Simulation summary

[DFT (r2SCAN)] KTlRe2O8 [P-1]: net moment = 0.0 μB per atom
[r²SCAN+U] NaMn2FeO6 [C2/m]: bulk modulus = 69 GPa
[DFT (r2SCAN)] MgTi4O3 [R-3m]: mean ε2 of the transitions between bands from 800 to 2500 nm = 18.6, mean absorption of a small sphere in water from 700 to 1350 nm = 5.2 μm² per μm³, mean absorption of a small sphere in water from 400 to 700 nm = 16.2 μm² per μm³
[DFT (r2SCAN)] Ru3OsSi4 [Im-3m]: shear modulus = 122 GPa, Young's modulus = 322 GPa
[G0W0 from r²SCAN] rhombohedral PbZrO3 [R3c], gap: G0W0, wavelength: 589, thickness: 500: calculated band gap by G0W0 to which the spectrum is moved = 4.47 eV
[DFT (r2SCAN)] MgNi2V2O8 [Cmce]: shear modulus = 72 GPa, Young's modulus = 185 GPa
[r²SCAN+U] AgNi2TeO6 [P1]: energy of formation = -1.0 eV per atom
[DFT (r2SCAN)] NiPtO3 [P21/c] (remark: without scattering by spins): lattice thermal conductivity along a at 300 K by the Boltzmann equation in r2SCAN = 23.59 W/(m K), lattice thermal conductivity along b at 300 K by the Boltzmann equation in r2SCAN = 19.65 W/(m K), lattice thermal conductivity along c at 300 K by the Boltzmann equation in r2SCAN = 16.76 W/(m K), mean lattice thermal conductivity with one isotope of each element at 300 K by the Boltzmann equation in r2SCAN = 20.22 W/(m K), lattice thermal conductivity in its best direction at 300 K by the Boltzmann equation in r2SCAN = 23.64 W/(m K)
[DFT (r2SCAN)] TaNbN2 [P-6]: density = 11.00 g/cm³, energy above competing phases = -1 meV/atom, cohesive energy = 7.32 eV/atom, states at Fermi level = 0.11 per eV per atom
[PBEsol, from the optical spectrum] Mg3Hf2N4 [R-3m], wavelength: 633, thickness: 10: plasma energy of the free electrons = 3.32 eV
[r²SCAN, from the optical spectrum] Co2C [Pnnm]: plasma energy of the free electrons = 2.31 eV
[DFT (r2SCAN)] AgZn3 [P-4m2]: spin polarisation of the current, negative for the minority spin = 0.00 %, lowest plasma frequency of any direction = 5.14 eV, highest plasma frequency of any direction = 5.85 eV, resistivity times mean free path = 21.9 10⁻¹⁶ Ω m², resistivity times mean free path, along the best axis = 19.2 10⁻¹⁶ Ω m², resistivity times mean free path, along the worst axis = 23.5 10⁻¹⁶ Ω m²
[DFT (r2SCAN)] IrAlGe [F-43m]: density = 9.65 g/cm³, energy above competing phases = 187 meV/atom, cohesive energy = 5.37 eV/atom, states at Fermi level = 0.51 per eV per atom
[hybrid DFT (HSE06)] Ca2Hf5O12 [P-1]: calculated least direct gap = 6.17 eV, calculated band gap with spin-orbit coupling = 5.98 eV, density = 8.14 g/cm³, energy above competing phases = 31 meV/atom
[r²SCAN with the gap of HSE06, with independent particles] NiSi3P4 [Pmn21]: film's extinction coefficient k at 365 nm = 2.67, film's refractive index n at 365 nm = 3.71
[DFT (r2SCAN)] CaMgPd2Cu4Au2Bi2 [Cm]: energy of formation = -0.3 eV per atom
[PBE0] CsEr2TaW2O12 [C2/c]: energy of formation = -2.8 eV per atom
[r²SCAN+rVV10] CdGe6Te7 [R3], temperature: 300: lattice thermal conductivity along c at 300 K by the Boltzmann equation in r2SCAN = 0.67 W/(m K)
[hybrid DFT (HSE06)] PtSe [P42/mbc]: calculated band gap = 1.3 eV
[AMSET without the carriers' screening of phonons (r²SCAN's bands fitted to HSE06's, with spin-orbit coupling)] CsAu3S2 [P-3m1], temperature: 900, bands: hse06, carriers: holes, doping: 19: mobility of holes at 900 K by AMSET = 3 cm²/(V s), mobility of holes at 900 K by AMSET along the second-best axis = 4 cm²/(V s), share of polar phonons in the pure crystal's scattering of holes at 900 K = 87 %, rate at which polar phonons scatter holes in the pure crystal at 900 K = 651.5 per ps, mobility with 10¹⁹ holes per cm³ at 900 K by AMSET = 3 cm²/(V s), conductivity with 10¹⁹ holes per cm³ at 900 K by AMSET = 5 S/cm
[r²SCAN+U] V2W2O11 [P2_1/c], temperature: 300: share of the heat-carrying phonons' scattering that is by four-phonon collisions at 300 K by the Boltzmann equation in r2SCAN+U = 14.7 %, free path beyond which half of the heat is carried at 300 K by the Boltzmann equation in r2SCAN+U = 4.0 nm
[r²SCAN+rVV10] As2Te3 [P-3m1]: shear modulus = 20 GPa, Young's modulus = 51 GPa
[DFT (r2SCAN)] (013)-oriented Fe3Pt surface [Immm]: surface energy = 2.4 J/m²
[r²SCAN+U] Lu2BiGa3Mo2O12 [I4_1/acd]: energy of formation = -2.5 eV per atom